DFT results

HSE06 gives cubic sodium molybdate (Na2MoO4) (Fd-3m) a theoretical lowest direct bandgap of 6.00 eV. Experimentally, Na2MoO4 (Fd-3m) has an optical gap of 4.57 eV (absorption edge from [F(R)hv]^2 plot, UV-Vis diffuse reflectance).

HSE06 gives rhombohedral In3VO6 (R-3) a theoretical lowest direct bandgap of 1.76 eV, a crystal density of 6.62 g/cc and a formation energy ΔEcp relative to the most competing phases of 27 meV/atom.